First-principles data

Compound, Symmetry, Case, Theory, Remark, Electronic density of states near the Fermi level (within about 0.4 eV) [states/eV per atom]
CrWV2Ta2, P4mm, -, rVV10, -, 1.079
Al4Sb3As, Pm-3m, -, OFR2, doubtful, 0.469
Zr2Pt2Se7Te, P3m1, +0.5% uniaxial strain along [1-100], TM, -, 0.231
LaYSc2Au4Al4, C2/m, -, HSE06, -, 0.374